Calculated properties

| formula | space group | case | theory | remark | result |
|---|---|---|---|---|---|
| monoclinic HfO$_2$ | P2$_1$/c | Ta–Zr complex ($\mathrm{Ta_{Hf}}$–$\mathrm{Zr_{Hf}}$), charge -1, spin 1, about C1 symmetry, nucleus: O with 3 Hf at 2.12 to 2.24 Å and 1 Ta at 2.20 Å, 2.2 Å from the atom with the most spin | r2SCAN on HSE06 geometries | in a test radical the isotropic part was over 25% off the all-electron value | isotropic ¹⁷O HFCC -2.15 MHz; ¹⁷O dipolar hyperfine coupling T (A∥ = a$_{iso}$ + 2T) -2.54 MHz |
| monoclinic ZrO$_2$ | P2$_1$/c | Ti–Y complex ($\mathrm{Ti_{Zr}}$–$\mathrm{Y_{Zr}}$), charge 0, spin 1/2, about C1 symmetry, nucleus: O with 3 Zr at 2.05 to 2.17 Å, 2.7 Å from the atom with the most spin | DD-PBE0 on HSE06 geometries | a lower, rearranged state exists | isotropic ¹⁷O HFCC -4.78 MHz; ¹⁷O dipolar hyperfine coupling T (A∥ = a$_{iso}$ + 2T) -6.63 MHz; C$_Q$(¹⁷O) -0.50 MHz; atomic spin population (Voronoi partitioning) 0.037 electrons |
| β-Ga$_2$O$_3$ | - | Ca–Sn complex ($\mathrm{Ca_{Ga}}$–$\mathrm{Sn_{Ga}}$), charge +1, spin 1/2, on the Ga site with 6 O at a mean 2.00 Å and the Ga site with 6 O at a mean 2.00 Å, about C1 symmetry, nucleus: O with 3 Ga at 1.84 to 1.97 Å, 2.78 Å from the atom with the most spin | DD-PBE0 on HSE06 geometries | - | isotropic ¹⁷O HFCC -14.4 MHz; ¹⁷O dipolar hyperfine coupling T (A∥ = a$_{iso}$ + 2T) -11.2 MHz; C$_Q$(¹⁷O) 4.22 MHz; atomic spin population (Voronoi partitioning) 0.062 electrons |
| θ-Al$_2$O$_3$ | C2/m | Mg–H complex ($\mathrm{Mg_{Al}}$–$\mathrm{H_{i}}$), charge +1, spin 1/2, on the Al site with 6 O at a mean 1.93 Å, about C1 symmetry, nucleus: O with 2 Al at 1.83 to 1.98 Å and 1 Mg at 2.11 Å, with the most spin | r2SCAN on HSE06 geometries | HSE06, which gave the structure, may spread the hole too far; in a test radical the isotropic part was over 25% off the all-electron value | isotropic ¹⁷O HFCC -73.9 MHz; ¹⁷O dipolar hyperfine coupling T (A∥ = a$_{iso}$ + 2T) -91.9 MHz |